Computed values

With rev-vdW-DF2//r2SCAN+rVV10, we obtain for the reaction O-H* + O-Pd(acac)* → (O)2Pd* + Hacac (later ligand exchange; following O-H* + Pd(acac)2 → O-Pd(acac)* + Hacac; the grafted Pd is bonded to one O and one OH of the surface) on OH-functionalized amorphous SiO$_{2}$ (4.1 groups/nm²) (lateral cell size 1.45 nm²) (remark: not checked against measurements; may be largely strain; one patch of a glass that a learned potential made) an E$_{des}$ of the gas-phase product of 2.56 eV.
Calculations on the reaction Si-H* + SiH2(NMe2)2 → Si-SiH2(NMe2)* + HNMe2 (ligand exchange on a hydrogen-ended surface) on (2×1) dimer reconstruction of silicon (100) bearing one chemisorbed hydrogen atom on each dimer atom (lateral cell size 1.18 nm²) with RPBE//r2SCAN+rVV10 (remark: not checked against measurements; includes a rearrangement after desorption; the by-product is still bonded) yield an E$_{des}$ of the gas-phase product of -0.89 eV.
Calculations on the etch step (*N)3SiF + HF(g) + NH3(g) → (*N)2SiF2 + *NH + NH3(g) (HF breaking the Si-N back bond, with NH3 as the proton's relay) on β-Si$_{3}$N$_{4}$(10$\bar{1}$0) with NH$_{2}$ and NH coverages of 4.5 and 4.5 nm⁻² (1.32 nm² slab model) with HSE06-D3(BJ)//r2SCAN+rVV10 with a ωB97M-V cluster correction (remark: not checked against measurements; a better way to the gas may need less) yield a desorption energy E$_{des}$ of the volatile product of 0.45 eV.